Computed values

formula  symmetry  system  theory  peak figure of merit with electrons at 600 K for the lattice scaled from 300 K
orthorhombic Ba2ZnSb2  Ibam  -  derived from AMSET without the carriers' screening of phonons (r2SCAN's bands fitted to HSE06's, with spin-orbit coupling), and from the phonons' Boltzmann equation (r2SCAN)  0.5459
MgZn4Se5  I-4  temperature: 300  derived from AMSET without the carriers' screening of phonons (r2SCAN's bands fitted to HSE06's, with spin-orbit coupling), and from the phonons' Boltzmann equation (r2SCAN+rVV10)  0.0389
trigonal InSiSe3  P-31m  -  derived from AMSET without the carriers' screening of phonons (r2SCAN's bands fitted to HSE06's, with spin-orbit coupling), and from the phonons' Boltzmann equation (r2SCAN+rVV10)  0.14
MgHgS2  P-4m2  -  derived from AMSET without the carriers' screening of phonons (r2SCAN's bands fitted to HSE06's, with spin-orbit coupling), and from the phonons' Boltzmann equation (r2SCAN)  0.125
alpha-germanium monosulfide  -  -  derived from AMSET without the carriers' screening of phonons (r2SCAN's bands fitted to HSE06's, with spin-orbit coupling), and from the phonons' Boltzmann equation (r2SCAN+rVV10)  0.5
orthorhombic MgCd3Te4  Amm2  -  derived from AMSET without the carriers' screening of phonons (r2SCAN's bands fitted to HSE06's, with spin-orbit coupling), and from the phonons' Boltzmann equation (r2SCAN+rVV10)  0.142
monoclinic Ag2Ga2TeS3  C2  -  derived from AMSET without the carriers' screening of phonons (r2SCAN's bands fitted to HSE06's, with spin-orbit coupling), and from the phonons' Boltzmann equation (r2SCAN)  0.58
monoclinic Rb2ZrTe3  P2_1/c  -  derived from AMSET without the carriers' screening of phonons (r2SCAN's bands fitted to HSE06's, with spin-orbit coupling), and from the phonons' Boltzmann equation (r2SCAN+rVV10)  0.73
Zn2TeS  Cm  -  derived from AMSET without the carriers' screening of phonons (r2SCAN's bands fitted to HSE06's, with spin-orbit coupling), and from the phonons' Boltzmann equation (r2SCAN+rVV10)  0.054
rhombohedral Y3GaS6  R3  -  derived from AMSET without the carriers' screening of phonons (r2SCAN's bands fitted to HSE06's, with spin-orbit coupling), and from the phonons' Boltzmann equation (r2SCAN)  0.365
orthorhombic AgCd2GaS4  Pmn2_1  -  derived from AMSET without the carriers' screening of phonons (r2SCAN's bands fitted to HSE06's, with spin-orbit coupling), and from the phonons' Boltzmann equation (r2SCAN)  0.206
orthorhombic Ag2CdSnS4  Pmn2_1  -  derived from AMSET without the carriers' screening of phonons (r2SCAN's bands fitted to HSE06's, with spin-orbit coupling), and from the phonons' Boltzmann equation (r2SCAN)  0.453